Task: estimate the HSE06-D3(BJ) on r2SCAN+rVV10 geometries result for a bilayer of WSiGeN4 (N-Si-N-W-N-Ge-N from the bottom) in AbBcBbA AbBcBbA stacking (stacking written from the bottom layer up, anion sites capitalized) (remark: not checked against measurements).
Answer: potential step (top vacuum minus bottom vacuum) -1002.6 mV

Task: estimate the HSE06-D3(BJ) on r2SCAN+rVV10 geometries result for a parallel bilayer of CdI2-type ZnBr2 on SnS2 in AbC CaB stacking (sites lettered from the bottom, anions in capitals, strained to a common lattice) (remark: not checked against measurements).
Answer: potential step (top vacuum minus bottom vacuum) 12.4 mV